YCuNiGe₂ [I-4m2, tetragonal] by PBEsol -> DOS within ~0.2 eV of EF 0.386 states/eV per atom